Relaxed structures from a DFT study of an ordered monolayer of the sulfonic acid C12H26O3S (R-SO3H → RSO3* + ½ H2, R = dodecyl) on bare Ir(111)

They can include metastable forms, forms that only their symmetry keeps from distorting, and reference structures, such as a clean host or a free molecule. Many lattices were held, and may come from another functional. Learned potentials proposed many of the starting structures, and made any amorphous part.

A slab (12 C, 25 H, 12 Ir, 3 O and 1 S atoms), relaxed in rev-vdW-DF2 with the first 6 atoms held:
53
Lattice="-4.0664 -2.3477 0 0 -4.6954 0 0 0 42" pbc="T T F"
Ir -2.711 -3.13 1
Ir 0 -3.13 1
Ir -1.355 -0.783 1
Ir -1.355 -3.913 3.213
Ir -2.711 -1.565 3.213
Ir 0 -1.565 3.213
Ir -2.705 -4.699 5.446
Ir -4.061 -2.352 5.411
Ir -1.35 -2.351 5.445
Ir -4.062 -5.466 7.622
Ir -2.697 -3.138 7.621
Ir -1.364 -0.792 7.623
O -1.267 -5.399 9.817
O -0.028 -3.25 9.814
O -2.867 -3.04 10.051
S -0.061 -4.662 10.281
C -0.335 -4.512 12.036
H -1.33 -4.04 12.092
H -3.201 -5.091 12.196
H -0.407 -0.845 12.426
C -3.355 -6.026 12.761
H -2.386 -1.862 12.761
C -3.811 -5.729 14.191
H -0.729 -2.875 14.152
H -2.672 -3.914 14.489
H -3.989 -6.68 14.728
C -2.854 -4.872 15.012
H -1.87 -5.374 15.08
H -0.313 -1.754 16.333
C -3.393 -4.601 16.415
H -2.288 -2.783 16.827
H -3.592 -5.567 16.918
C -2.487 -3.759 17.309
H -1.502 -4.255 17.406
H -0.007 -0.696 18.589
C -3.089 -3.541 18.695
H -3.305 -4.526 19.153
H -2.018 -1.732 19.223
C -2.223 -2.73 19.655
H -1.236 -3.22 19.764
H -3.851 -6.77 20.917
C -2.87 -2.576 21.03
H -3.098 -3.582 21.435
H -1.809 -5.49 21.665
C -2.03 -1.81 22.049
H -1.048 -2.308 22.164
H -3.677 -5.878 23.294
C -2.711 -1.707 23.414
H -2.965 -2.723 23.765
H -1.605 -4.671 24.151
C -1.871 -5.691 24.472
H -0.929 -1.538 24.662
H -2.409 -5.613 25.429

A slab (12 C, 25 H, 12 Ir, 3 O and 1 S atoms), relaxed in rev-vdW-DF2 with the first 6 atoms held:
53
Lattice="-4.0664 -2.3477 0 0 -4.6954 0 0 0 42" pbc="T T F"
Ir -2.711 -3.13 1
Ir 0 -3.13 1
Ir -1.355 -0.783 1
Ir -1.355 -3.913 3.213
Ir -2.711 -1.565 3.213
Ir 0 -1.565 3.213
Ir -2.704 -4.698 5.446
Ir -4.059 -2.352 5.411
Ir -1.349 -2.353 5.446
Ir -4.06 -5.467 7.622
Ir -2.693 -3.141 7.624
Ir -1.362 -0.794 7.62
O -1.256 -5.402 9.825
O -0.011 -3.256 9.835
O -2.849 -3.055 9.976
S -0.036 -4.677 10.265
C -0.224 -4.571 12.034
H -1.123 -3.943 12.15
H -1.145 -1.807 12.159
H -3.418 -6.358 12.406
H -3.525 -4.136 12.691
C -0.404 -1.218 12.726
H -1.803 -5.109 14.157
C -0.866 -1.004 14.169
H -1.829 -2.923 14.438
H -0.128 -0.377 14.706
H -0.168 -2.858 15.043
C -1.108 -2.277 14.973
H -2.56 -6.065 16.285
C -1.634 -1.971 16.374
H -2.661 -3.842 16.733
H -0.909 -1.321 16.9
C -1.922 -3.193 17.24
H -1.003 -3.801 17.341
H -3.36 -2.206 18.517
C -2.438 -2.81 18.626
H -3.475 -4.654 19.101
H -1.702 -2.139 19.11
C -2.721 -3.985 19.56
H -1.804 -4.593 19.673
H -0.056 -0.573 20.814
C -3.204 -3.528 20.935
H -2.451 -2.841 21.368
H -0.169 -2.999 21.515
C -3.477 -4.654 21.929
H -2.56 -5.26 22.06
H -0.812 -1.207 23.144
C -3.946 -4.131 23.288
H -3.205 -3.406 23.669
H -0.852 -3.613 23.971
C -0.111 -2.879 24.326
H -3.246 -5.774 24.545
H -0.483 -2.463 25.276

A slab (12 C, 25 H, 12 Ir, 3 O and 1 S atoms), relaxed in rev-vdW-DF2 with the first 6 atoms held:
53
Lattice="-4.0664 -2.3477 0 0 -4.6954 0 0 0 42" pbc="T T F"
Ir -2.711 -3.13 1
Ir 0 -3.13 1
Ir -1.355 -0.783 1
Ir -1.355 -3.913 3.213
Ir -2.711 -1.565 3.213
Ir 0 -1.565 3.213
Ir -2.703 -4.699 5.436
Ir -1.354 -2.352 5.435
Ir -4.061 -2.347 5.431
Ir -4.063 -5.487 7.62
Ir -2.701 -3.131 7.617
Ir -1.357 -0.784 7.621
O -2.818 -3.168 9.815
O -1.234 -0.822 9.828
O -4.058 -5.305 10.016
S -4.057 -3.852 10.272
C -4.049 -3.583 12.034
H -0.066 -0.14 12.119
H -1.915 -3.752 12.178
H -0.908 -1.693 12.422
H -2.785 -5.203 12.696
C -2.802 -4.1 12.735
C -2.769 -3.607 14.183
H -2.811 -2.499 14.183
H -0.629 -3.712 14.49
H -3.686 -3.939 14.707
H -1.506 -5.151 15.029
C -1.555 -4.045 14.995
C -1.596 -3.486 16.417
H -1.649 -2.38 16.366
H -3.539 -5.917 16.832
H -2.539 -3.805 16.903
C -0.422 -3.883 17.306
H -0.374 -0.292 17.384
H -0.577 -2.173 18.616
C -0.528 -3.276 18.704
H -2.493 -5.68 19.238
H -1.493 -3.579 19.154
C -3.466 -5.995 19.663
H -3.413 -2.401 19.761
H -3.713 -4.265 20.936
C -3.66 -5.367 21.043
H -0.582 -3.324 21.438
H -1.593 -5.4 21.711
C -2.59 -5.716 22.076
H -2.533 -2.12 22.193
H -2.899 -3.97 23.303
C -2.874 -5.069 23.432
H -3.892 -5.353 23.755
H -0.846 -5.143 24.238
C -1.871 -5.431 24.524
H -1.867 -1.821 24.722
H -2.111 -4.921 25.47

A slab (24 C, 50 H, 28 Ir, 6 O and 2 S atoms), relaxed in rev-vdW-DF2 with the first 14 atoms held:
110
Lattice="-9.4882 -2.3477 0 0 -4.6954 0 0 0 42" pbc="T T F"
Ir -6.777 -5.478 1
Ir -4.066 -5.478 1
Ir -8.133 -3.13 1
Ir -5.422 -3.13 1
Ir -2.711 -3.13 1
Ir 0 -3.13 1
Ir -1.355 -0.783 1
Ir -8.133 -6.261 3.213
Ir -6.777 -3.913 3.213
Ir -4.066 -3.913 3.213
Ir -1.355 -3.913 3.213
Ir -5.422 -1.565 3.213
Ir -2.711 -1.565 3.213
Ir 0 -1.565 3.213
Ir -5.43 -4.691 5.423
Ir -2.701 -4.691 5.425
Ir -4.064 -2.355 5.423
Ir -6.78 -2.346 5.418
Ir -1.353 -2.347 5.424
Ir -9.487 -7.042 5.458
Ir -8.136 -4.693 5.454
Ir -9.485 -5.483 7.64
Ir -6.762 -5.467 7.611
Ir -4.061 -5.478 7.57
Ir -8.147 -3.135 7.629
Ir -5.389 -3.142 7.619
Ir -2.738 -3.139 7.638
Ir -1.374 -0.773 7.638
O -6.727 -5.6 9.785
O -7.964 -3.051 9.911
O -2.641 -3.056 9.94
O -5.478 -3.047 9.872
O -0.153 -3.049 9.926
O -1.408 -0.913 9.895
S -6.72 -2.323 10.243
S -1.397 -2.339 10.315
H -5.329 -5.152 11.754
C -6.652 -2.146 12.005
C -1.415 -2.287 12.11
H -4.52 -1.949 12.242
H -0.127 -0.569 12.184
H -7.59 -6.325 12.268
C -5.423 -6.034 12.414
H -1.474 -3.339 12.438
H -6.669 -3.159 12.437
H -2.369 -1.791 12.353
H -8.785 -4.439 12.494
C -0.227 -1.536 12.709
H -4.307 -3.819 13.638
C -5.523 -5.594 13.871
H -6.478 -5.05 14.02
H -3.415 -5.242 14.183
C -0.388 -1.307 14.22
H -8.637 -6.582 14.276
C -4.371 -4.698 14.309
H -1.341 -0.776 14.404
H -5.58 -1.781 14.535
H -7.776 -3.372 14.688
H -0.479 -2.279 14.745
C -8.735 -2.838 14.834
H -3.333 -2.433 15.573
C -4.511 -4.241 15.757
H -5.482 -3.722 15.881
H -2.415 -3.847 16.1
C -3.385 -3.327 16.225
H -7.697 -5.417 16.261
C -8.909 -2.513 16.321
H -4.564 -5.128 16.418
H -0.385 -4.338 16.471
H -6.812 -2.169 16.745
C -7.777 -6.337 16.874
H -8.98 -3.45 16.906
H -2.365 -1.086 17.532
C -3.546 -2.895 17.68
H -4.519 -2.379 17.8
H -1.455 -2.505 18.056
H -6.749 -4.141 18.229
C -2.426 -1.985 18.176
C -7.942 -5.946 18.343
H -3.605 -3.792 18.326
H -8.909 -5.423 18.479
H -5.845 -5.571 18.731
C -6.813 -5.05 18.86
H -8.005 -2.163 18.967
H -1.412 -4.455 19.505
C -2.602 -1.564 19.632
H -3.574 -1.045 19.744
H -0.513 -1.182 20.034
C -1.484 -0.66 20.145
H -5.777 -2.838 20.21
C -6.974 -4.642 20.325
H -2.671 -2.465 20.27
H -7.941 -4.119 20.455
H -4.878 -4.268 20.719
C -5.847 -3.746 20.841
H -7.039 -5.549 20.954
H -0.445 -3.128 21.472
C -1.668 -4.929 21.602
H -2.639 -4.409 21.701
H -9.064 -6.902 22.075
C -0.543 -4.027 22.103
H -4.771 -1.547 22.196
H -1.742 -1.132 22.241
C -6.018 -3.335 22.305
H -6.981 -2.805 22.421
H -3.919 -2.985 22.795
C -4.883 -2.45 22.818
H -6.097 -4.242 22.931
H -0.713 -3.696 23.14
H -5.057 -2.126 23.856

A slab (24 C, 50 H, 28 Ir, 6 O and 2 S atoms), relaxed in rev-vdW-DF2 with the first 14 atoms held:
110
Lattice="-9.4882 -2.3477 0 0 -4.6954 0 0 0 42" pbc="T T F"
Ir -6.777 -5.478 1
Ir -4.066 -5.478 1
Ir -8.133 -3.13 1
Ir -5.422 -3.13 1
Ir -2.711 -3.13 1
Ir 0 -3.13 1
Ir -1.355 -0.783 1
Ir -8.133 -6.261 3.213
Ir -6.777 -3.913 3.213
Ir -4.066 -3.913 3.213
Ir -1.355 -3.913 3.213
Ir -5.422 -1.565 3.213
Ir -2.711 -1.565 3.213
Ir 0 -1.565 3.213
Ir -9.486 -7.039 5.43
Ir -8.135 -4.693 5.426
Ir -5.423 -4.702 5.431
Ir -2.72 -4.689 5.448
Ir -1.353 -2.354 5.444
Ir -6.783 -2.344 5.428
Ir -4.062 -2.347 5.425
Ir -6.758 -5.488 7.613
Ir -4.06 -5.477 7.64
Ir -8.133 -3.127 7.633
Ir -5.428 -3.136 7.57
Ir -1.34 -0.775 7.584
Ir -2.705 -3.121 7.665
Ir -0.019 -3.138 7.653
O -6.836 -5.499 9.726
O -4.096 -5.542 9.763
O -9.324 -5.506 9.897
O -2.748 -2.939 9.852
O -8.076 -3.392 10.108
S -8.049 -4.852 10.323
S -3.486 -1.899 10.643
H -1.444 -0.743 10.895
O -4.434 -2.472 11.577
C -2.267 -0.99 11.591
H -2.786 -4.748 11.855
H -5.789 -4.477 11.883
H -7.665 -6.339 12.012
C -7.809 -5.246 12.042
H -1.339 -2.708 12.514
H -8.75 -5.02 12.561
C -6.598 -4.522 12.63
C -1.814 -1.759 12.826
H -6.867 -3.476 12.858
H -9.473 -2.965 13.07
H -2.7 -2.033 13.426
H -5.699 -1.524 13.598
C -0.852 -0.933 13.683
C -6.09 -5.228 13.89
H -4.195 -4.179 13.884
H -1.357 -4.694 13.994
H -6.927 -5.405 14.593
H -9.387 -4.988 14.625
C -4.994 -4.437 14.607
C -0.36 -1.679 14.924
H -5.409 -3.471 14.955
H -8.005 -2.908 15.094
H -3.899 -1.415 15.438
H -1.229 -1.949 15.555
C -8.843 -3.223 15.749
C -4.396 -5.189 15.798
H -2.584 -4.01 15.958
H -9.323 -6.985 16.101
H -5.215 -5.528 16.464
H -7.782 -4.912 16.591
C -3.405 -4.36 16.616
C -8.279 -3.988 16.946
H -3.91 -3.445 16.983
H -6.484 -2.791 17.107
H -2.289 -1.329 17.438
H -9.111 -4.322 17.596
C -2.814 -5.121 17.804
C -7.289 -3.166 17.771
H -1.038 -3.898 18.016
H -7.801 -2.268 18.167
H -3.639 -5.491 18.444
H -6.124 -4.826 18.532
C -1.855 -4.289 18.656
C -6.664 -3.944 18.929
H -2.388 -3.399 19.045
H -4.901 -2.708 19.129
H -0.705 -1.256 19.428
H -7.469 -4.347 19.575
C -5.711 -3.102 19.776
C -1.251 -0.377 19.822
H -8.999 -6.158 20.075
H -6.251 -2.215 20.16
H -2.069 -0.786 20.446
H -4.557 -4.755 20.566
C -0.312 -4.249 20.704
C -5.092 -3.864 20.948
H -0.865 -3.391 21.133
H -3.339 -2.616 21.124
H -8.609 -3.566 21.398
H -5.9 -4.25 21.602
C -4.132 -3.016 21.784
C -9.163 -2.713 21.833
H -7.411 -6.14 22.113
H -4.674 -2.135 22.177
H -0.474 -0.81 22.456
H -2.927 -4.656 22.574
C -8.226 -6.581 22.712
C -3.496 -3.785 22.941
H -8.766 -5.751 23.197
H -2.804 -3.152 23.518
H -7.765 -2.496 23.504
H -4.264 -4.162 23.637

A slab (24 C, 50 H, 28 Ir, 6 O and 2 S atoms), relaxed in rev-vdW-DF2 with the first 14 atoms held:
110
Lattice="-9.4882 -2.3477 0 0 -4.6954 0 0 0 42" pbc="T T F"
Ir -6.777 -5.478 1
Ir -4.066 -5.478 1
Ir -8.133 -3.13 1
Ir -5.422 -3.13 1
Ir -2.711 -3.13 1
Ir 0 -3.13 1
Ir -1.355 -0.783 1
Ir -8.133 -6.261 3.213
Ir -6.777 -3.913 3.213
Ir -4.066 -3.913 3.213
Ir -1.355 -3.913 3.213
Ir -5.422 -1.565 3.213
Ir -2.711 -1.565 3.213
Ir 0 -1.565 3.213
Ir -8.134 -4.701 5.445
Ir -2.703 -4.699 5.413
Ir -6.778 -2.347 5.431
Ir -4.071 -2.35 5.413
Ir -1.35 -2.349 5.428
Ir -5.434 -4.687 5.451
Ir -0.008 -4.691 5.455
Ir -4.04 -5.47 7.577
Ir -8.125 -3.128 7.581
Ir -2.731 -3.138 7.589
Ir -9.481 -5.479 7.655
Ir -6.762 -5.476 7.653
Ir -5.396 -3.12 7.663
Ir -1.368 -0.782 7.651
O -6.735 -5.571 9.778
O 0.001 -2.974 9.799
O -5.273 -2.894 9.826
O -1.384 -0.91 9.773
S -1.097 -2.208 10.493
S -6.084 -1.924 10.637
O -2.285 -2.995 10.765
H -4.164 -5.301 10.987
O -7.023 -2.596 11.517
H -9.056 -3.265 11.63
C -4.96 -5.671 11.657
H -5.576 -4.808 11.968
C -0.348 -1.607 11.989
H -8.546 -5.654 12.332
H -3.753 -2.557 12.485
H -1.145 -1.021 12.477
C -4.428 -1.766 12.848
C -9.239 -5.017 12.905
H -2.95 -4.93 13.289
H -0.542 -3.325 13.315
H -5.269 -2.259 13.369
H -7.742 -3.626 13.574
C -3.688 -5.552 13.834
C -8.48 -4.308 14.033
H -4.402 -4.838 14.289
H -7.073 -5.904 14.443
H -2.271 -2.363 14.461
H -9.179 -3.663 14.601
C -2.982 -1.656 14.93
C -7.754 -5.236 15.005
H -1.518 -4.832 15.418
H -8.478 -5.9 15.518
H -6.244 -3.776 15.509
H -3.724 -2.289 15.458
C -2.239 -0.792 15.948
C -6.961 -4.435 16.04
H -2.952 -4.804 16.449
H -5.501 -5.957 16.541
H -0.797 -2.312 16.49
H -7.65 -3.751 16.573
C -1.495 -1.618 16.997
C -6.203 -5.277 17.063
H -4.732 -3.758 17.522
H -2.218 -2.265 17.534
H -0.003 -0.123 17.471
H -6.913 -5.935 17.603
C -0.722 -0.773 18.009
C -5.436 -4.418 18.069
H -1.419 -4.779 18.525
H -8.767 -4.648 18.531
H -6.145 -3.736 18.578
H -3.955 -1.207 18.612
C -9.461 -3.956 19.047
C -4.667 -5.22 19.116
H -7.954 -2.475 19.518
H -3.208 -3.685 19.559
H -0.693 -2.256 19.586
H -5.371 -5.876 19.667
C -3.913 -4.338 20.111
C -8.683 -3.114 20.057
H -7.253 -4.646 20.603
H -4.628 -3.651 20.605
H -9.376 -2.413 20.562
H -2.434 -1.117 20.681
C -7.948 -3.946 21.107
C -3.149 -5.126 21.174
H -8.677 -4.586 21.643
H -1.69 -3.593 21.61
H -6.441 -2.472 21.582
H -3.855 -1.082 21.727
C -7.175 -3.103 22.12
C -2.399 -4.237 22.166
H -3.115 -3.546 22.649
H -7.87 -2.399 22.614
H -5.748 -4.648 22.706
H -0.921 -1.027 22.776
C -1.648 -5.032 23.234
C -6.458 -3.946 23.175
H -7.178 -4.545 23.757
H -2.345 -0.943 23.836
H -1.098 -4.37 23.922
H -5.894 -3.319 23.883

A slab (12 C, 25 H, 16 Ir, 3 O and 1 S atoms), relaxed in rev-vdW-DF2 with the first 8 atoms held:
57
Lattice="-5.4218 0 0 0 -4.6954 0 0 0 42" pbc="T T F"
Ir -2.711 -3.13 1
Ir 0 -3.13 1
Ir -4.066 -0.783 1
Ir -1.355 -0.783 1
Ir -4.066 -3.913 3.213
Ir -1.355 -3.913 3.213
Ir -2.711 -1.565 3.213
Ir 0 -1.565 3.213
Ir -2.703 -4.691 5.431
Ir -0.005 -4.688 5.432
Ir -4.066 -2.354 5.431
Ir -1.354 -2.344 5.43
Ir -5.401 -3.14 7.634
Ir -2.733 -3.14 7.635
Ir -4.062 -0.781 7.575
Ir -1.357 -0.774 7.62
O -1.325 -0.905 9.833
O -0.089 -3.054 9.863
O -2.581 -3.032 9.99
S -1.317 -2.325 10.288
H -4.955 -0.8 11.715
C -1.168 -2.177 12.059
H -2.008 -1.525 12.35
H -4.461 -2.368 12.37
C -5.233 -1.582 12.447
H -1.337 -3.184 12.475
H -3.489 -4.481 13.496
C -5.26 -0.972 13.851
H -0.574 -0.146 13.873
C -3.895 -0.442 14.293
H -3.186 -1.289 14.385
H -0.2 -1.716 14.588
H -2.104 -3.265 15.262
H -4.618 -3.502 15.51
C -3.934 -4.366 15.612
C -2.56 -3.874 16.069
H -1.886 -0.047 16.211
H -4.375 -0.31 16.402
H -0.744 -1.99 17.036
H -3.259 -2.17 17.207
C -2.605 -3.051 17.356
C -1.228 -2.587 17.835
H -0.576 -3.469 17.989
H -3.086 -3.649 18.155
H -4.839 -0.699 18.823
H -1.929 -0.879 18.965
C -1.28 -1.762 19.121
C -5.329 -1.304 19.612
H -4.678 -2.187 19.761
H -1.771 -2.358 19.916
H -3.499 -4.126 20.619
H -0.614 -4.306 20.756
C -5.384 -0.492 20.907
C -4.005 -0.04 21.387
H -3.355 -0.905 21.599
H -0.449 -1.097 21.694
H -4.07 -4.13 22.305

A slab (12 C, 25 H, 16 Ir, 3 O and 1 S atoms), relaxed in rev-vdW-DF2 with the first 8 atoms held:
57
Lattice="2.7109 4.6954 0 -2.7109 4.6954 0 0 0 42" pbc="T T F"
Ir 0 1.565 1
Ir -1.355 3.913 1
Ir 1.355 3.913 1
Ir 0 6.261 1
Ir 0 3.13 3.213
Ir -1.355 5.478 3.213
Ir 1.356 5.478 3.213
Ir 0 7.826 3.213
Ir 0 4.696 5.426
Ir -1.349 7.049 5.43
Ir 1.349 7.047 5.429
Ir 0 9.383 5.433
Ir -0.001 1.564 7.581
Ir -1.366 3.904 7.633
Ir 1.367 3.907 7.642
Ir -0.003 6.273 7.639
O -1.243 3.929 9.827
O 1.243 3.978 9.892
O -0.041 6.098 9.998
S -0.022 4.649 10.298
H -0.244 2.319 11.715
C -0.123 4.451 12.067
H -1.154 4.755 12.31
H 1.251 2.838 12.506
C 0.159 3.004 12.484
H 0.575 5.175 12.515
H -0.259 0.542 13.586
H -1.581 2.748 13.733
C -0.479 2.683 13.838
C -0.102 1.303 14.376
H -0.203 3.453 14.585
H -1.729 5.975 14.604
H 0.732 5.609 15.373
H -0.623 8.16 15.368
C 1.813 5.598 15.618
C 2.19 4.223 16.17
H -0.763 1.667 16.407
H -2.159 4.221 16.449
H 0.278 3.802 17.089
H -1.07 6.366 17.134
C 1.349 3.803 17.374
C -0.985 7.127 17.934
H 1.444 4.564 18.172
H 0.084 7.134 18.229
H -0.194 2 18.833
H -1.542 4.572 18.914
C 0.873 2.012 19.131
C -1.457 5.343 19.705
H 0.954 2.779 19.924
H -0.389 5.355 20
H 2.05 4.923 20.617
H 0.706 7.474 20.705
C -2.304 4.93 20.91
C -1.913 3.565 21.473
H 0.497 1.005 21.698
H -0.866 3.564 21.818
H 0.164 7.973 22.326

A slab (12 C, 25 H, 16 Ir, 3 O and 1 S atoms), relaxed in rev-vdW-DF2 with the first 8 atoms held:
57
Lattice="-5.4218 0 0 0 -4.6954 0 0 0 42" pbc="T T F"
Ir -2.711 -3.13 1
Ir 0 -3.13 1
Ir -4.066 -0.783 1
Ir -1.355 -0.783 1
Ir -4.066 -3.913 3.213
Ir -1.355 -3.913 3.213
Ir -2.711 -1.565 3.213
Ir 0 -1.565 3.213
Ir -4.076 -2.349 5.422
Ir -1.352 -2.343 5.433
Ir -2.7 -0.003 5.423
Ir -0.007 -4.687 5.455
Ir -2.726 -3.134 7.585
Ir -4.038 -0.776 7.587
Ir -5.409 -3.121 7.658
Ir -1.357 -0.783 7.654
O -5.395 -2.985 9.8
O -1.261 -0.844 9.775
H -2.602 -3.375 10.504
S -0.724 -1.972 10.632
C -2.191 -2.736 11.31
H -2.89 -1.896 11.462
O -5.323 -1.477 11.711
H -3.845 -4.532 12.423
H -1.282 -4.365 12.422
C -1.946 -3.504 12.605
C -3.287 -3.962 13.186
H -1.424 -2.848 13.324
H -3.907 -3.072 13.407
H -5.061 -1.092 14.217
H -2.537 -1.014 14.229
C -3.148 -0.117 14.448
C -4.507 -0.548 15.005
H -5.11 -4.341 15.23
H -2.588 -4.249 15.221
H -0.896 -2.413 15.968
H -3.801 -2.314 16.041
C -4.418 -1.42 16.256
C -0.368 -1.859 16.77
H -0.988 -0.964 16.971
H -3.882 -0.87 17.055
H -2.198 -3.732 17.707
H -5.104 -3.619 17.831
C -0.309 -2.727 18.026
C -1.689 -3.169 18.515
H -2.317 -2.275 18.695
H -5.216 -2.17 18.834
H -3.534 -0.338 19.438
H -1.027 -0.226 19.605
C -1.654 -4.026 19.781
C -3.043 -4.462 20.249
H -3.672 -3.566 20.406
H -1.151 -3.463 20.592
H -2.399 -1.51 21.391
C -3.014 -0.605 21.525
H -4.024 -0.926 21.824
H -2.582 -0.033 22.363
